## a single F adatom on W(100)
transition-state theory on RPBE results
remark: the same calculation in r2SCAN+rVV10 missed its lab check on barriers; the prefactor is assumed, and may be tenfold off
rate per path of hopping in the second easiest direction (25 °C): 1.4e+06 s⁻¹
rate per path of hopping in the second easiest direction (100 °C): 3.7e+07 s⁻¹
rate per path of hopping in the second easiest direction (250 °C): 1.7e+09 s⁻¹
rate per path of hopping in the second easiest direction (400 °C): 1.6e+10 s⁻¹

## single Co adatom on bare rutile TiO2(110)
transition-state theory on r2SCAN+rVV10 results
remark: this method missed its lab check on barriers; the adatom is metastable, as it's lower once it enters or rearranges the surface; may depend on the cell and k-mesh; depends on the slab's thickness
rate per path of hopping in the second easiest direction (25 °C): 4.5e-10 s⁻¹
rate per path of hopping in the second easiest direction (100 °C): 1.3e-05 s⁻¹
rate per path of hopping in the second easiest direction (250 °C): 1.7 s⁻¹
rate per path of hopping in the second easiest direction (400 °C): 1200 s⁻¹

## single Ge atom adsorbed on clean RuAl(110)
transition-state theory on rev-vdW-DF2 results
remark: the same calculation in r2SCAN+rVV10 missed its lab check on barriers
rate per path of hopping in the second easiest direction (25 °C): 0.00056 s⁻¹
rate per path of hopping in the second easiest direction (100 °C): 0.97 s⁻¹
rate per path of hopping in the second easiest direction (250 °C): 4800 s⁻¹
rate per path of hopping in the second easiest direction (400 °C): 540000 s⁻¹

## single Sn atom adsorbed on Cu(110)
transition-state theory on r2SCAN+rVV10 results
remark: this method missed its lab check on barriers
rate per path of hopping in the second easiest direction (25 °C): 5.6e-10 s⁻¹
rate per path of hopping in the second easiest direction (100 °C): 1.2e-05 s⁻¹
rate per path of hopping in the second easiest direction (250 °C): 1.1 s⁻¹
rate per path of hopping in the second easiest direction (400 °C): 610 s⁻¹

## single Zn adatom on Si(100)-(2×1):H (1 H per Si dimer atom)
transition-state theory on r2SCAN+rVV10 results
remark: this method missed its lab check on barriers; the prefactor is assumed, and may be tenfold off
rate per path of hopping in the second easiest direction (25 °C): 4.5e+09 s⁻¹
rate per path of hopping in the second easiest direction (100 °C): 2.1e+10 s⁻¹
rate per path of hopping in the second easiest direction (250 °C): 1.2e+11 s⁻¹
rate per path of hopping in the second easiest direction (400 °C): 3.2e+11 s⁻¹

## single Ni atom adsorbed on Ru(10-10)
transition-state theory on r2SCAN+rVV10 with PBEsol's prefactor results
remark: this method missed its lab check on barriers; the program warned about an electronic state; the slab's magnetism may be an artefact
rate per path of hopping in the second easiest direction (25 °C): 3.9e-07 s⁻¹
rate per path of hopping in the second easiest direction (100 °C): 0.0023 s⁻¹
rate per path of hopping in the second easiest direction (250 °C): 47 s⁻¹
rate per path of hopping in the second easiest direction (400 °C): 11000 s⁻¹

## single In atom adsorbed on clean GaN(10-10)
transition-state theory on PBEsol results
remark: the same calculation in r2SCAN+rVV10 missed its lab check on barriers; the prefactor is assumed, and may be tenfold off
rate per path of hopping in the second easiest direction (25 °C): 0.10 s⁻¹
rate per path of hopping in the second easiest direction (100 °C): 74 s⁻¹
rate per path of hopping in the second easiest direction (250 °C): 150000 s⁻¹
rate per path of hopping in the second easiest direction (400 °C): 1.1e+07 s⁻¹

## a single Cl adatom on bare α-quartz SiO2(0001), closed by siloxane bridges
transition-state theory on rev-vdW-DF2 results
remark: the same calculation in r2SCAN+rVV10 missed its lab check on barriers; the prefactor is assumed, and may be tenfold off
rate per path of hopping in the second easiest direction (25 °C): 1.5e+11 s⁻¹

## single Ag atom adsorbed on clean InP(110)
transition-state theory on PBEsol with r2SCAN+rVV10's prefactor results
remark: the same calculation in r2SCAN+rVV10 missed its lab check on barriers
rate per path of hopping in the second easiest direction (25 °C): 0.0077 s⁻¹
rate per path of hopping in the second easiest direction (100 °C): 5.6 s⁻¹
rate per path of hopping in the second easiest direction (250 °C): 10000 s⁻¹
rate per path of hopping in the second easiest direction (400 °C): 660000 s⁻¹

## single Si atom adsorbed on clean RuO2(110)
transition-state theory on r2SCAN+rVV10 with rev-vdW-DF2's prefactor results
remark: this method missed its lab check on barriers; the slab's magnetism may be an artefact
rate per path of hopping in the second easiest direction (25 °C): 2.5e-13 s⁻¹
rate per path of hopping in the second easiest direction (100 °C): 2.9e-08 s⁻¹
rate per path of hopping in the second easiest direction (250 °C): 0.016 s⁻¹
rate per path of hopping in the second easiest direction (400 °C): 26 s⁻¹

## one H adatom on bare c-TaN(100) (distorted)
transition-state theory on RPBE with rev-vdW-DF2's prefactor results
remark: the same calculation in r2SCAN+rVV10 missed its lab check on barriers; a soft, vacancy-free slab, unlike the real crystal
rate per path of hopping in the second easiest direction (25 °C): 0.67 s⁻¹
rate per path of hopping in the second easiest direction (100 °C): 310 s⁻¹
rate per path of hopping in the second easiest direction (250 °C): 350000 s⁻¹
rate per path of hopping in the second easiest direction (400 °C): 1.7e+07 s⁻¹

## isolated In atom on the clean (10-10) surface of wurtzite-phase ZnO
transition-state theory on r2SCAN+rVV10 results
remark: this method missed its lab check on barriers; may depend on the cell and k-mesh
rate per path of hopping in the second easiest direction (25 °C): 5.7e-09 s⁻¹
rate per path of hopping in the second easiest direction (100 °C): 7.9e-05 s⁻¹
rate per path of hopping in the second easiest direction (250 °C): 4.1 s⁻¹
rate per path of hopping in the second easiest direction (400 °C): 1700 s⁻¹

## single In atom adsorbed on clean NiAl(110)
transition-state theory on RPBE with r2SCAN+rVV10's prefactor results
remark: the same calculation in r2SCAN+rVV10 missed its lab check on barriers
rate per path of hopping in the second easiest direction (25 °C): 3.5e+07 s⁻¹
rate per path of hopping in the second easiest direction (100 °C): 2.8e+08 s⁻¹
rate per path of hopping in the second easiest direction (250 °C): 3e+09 s⁻¹
rate per path of hopping in the second easiest direction (400 °C): 1.1e+10 s⁻¹

## individual Al adatom on a bare (-111)-oriented monoclinic ZrO2 substrate
transition-state theory on HSE06//r2SCAN+rVV10 with r2SCAN+rVV10's prefactor results
remark: the same calculation in r2SCAN+rVV10 missed its lab check on barriers
rate per path of hopping in the second easiest direction (25 °C): 3.8e-06 s⁻¹
rate per path of hopping in the second easiest direction (100 °C): 0.020 s⁻¹
rate per path of hopping in the second easiest direction (250 °C): 350 s⁻¹
rate per path of hopping in the second easiest direction (400 °C): 79000 s⁻¹

## a single Ir adatom on Al(110)
transition-state theory on PBEsol results
remark: the same calculation in r2SCAN+rVV10 missed its lab check on barriers; the adatom is metastable, as it's lower once it enters or rearranges the surface; the prefactor is assumed, and may be tenfold off
rate per path of hopping in the second easiest direction (25 °C): 1.1e-23 s⁻¹
rate per path of hopping in the second easiest direction (100 °C): 2.2e-16 s⁻¹
rate per path of hopping in the second easiest direction (250 °C): 4.7e-08 s⁻¹
rate per path of hopping in the second easiest direction (400 °C): 0.0021 s⁻¹